Computed values

Task: estimate the r2SCAN+D3(BJ) result for C₃H₇NO₂ in P1̄.
Answer: theoretical direct gap Eg,dir 6.409 eV